Computed values

ordered Cd$_{0.8}$Hg$_{0.2}$S in Imm2, (100)-oriented surface, 8.3 Å thick film
functional: MS2
calculated minimum direct energy gap: 1.718 eV